Simulation summary

Cr2NiRh (P4/mmm)
functional: r2SCAN
resistivity times mean free path along worst axis: 8.04 ×10⁻¹⁶ Ω m²